amorphous SiO2 with 4.1 OH per nm², reaction AsH3 → AsH2* + H* (with the H going to the surface's O, opening one of the surface's Si-O bonds), 1.45 nm² cell
functional: HSE06-D3(BJ)//r²SCAN+rVV10
remark: r2SCAN+rVV10 missed its lab check on barriers; one patch of a glass that a learned potential made; the slab has a lower form
activation barrier (from the adsorbed state): 2.24 eV
transition-state energy (relative to the separated reactants): 1.71 eV

low-density amorphous InGaZnO₄ (5.53 g/cm³), O atom (neighbours Ga at 1.82 Å (which has 4 O), Zn at 1.94 Å (4 O), Zn at 2.00 Å (4 O), Zn at 2.27 Å (4 O); 2.47 Å from the defect) at interstitial H (charge 0; as H on metal; nearest metals Zn at 1.8 Å, Zn at 1.8 Å, Zn at 2.5 Å, Zn at 2.6 Å and Ga at 2.8 Å)
functional: DFT (r2SCAN)
remark: a learned potential made the glass; the structure isn't a minimum in HSE06; this form is never the stable one in HSE06
isotropic ¹⁷O hyperfine coupling: -28.0 MHz
principal ¹⁷O hyperfine value (smallest in size): -8.9 MHz
principal ¹⁷O hyperfine value (middle in size): -9.0 MHz
principal ¹⁷O hyperfine value (largest in size): -66.0 MHz